Simulation summary

HSE06 gives Cr3Pt5 (P4/mmm, tetragonal) an energy of formation of -0.31 eV/atom.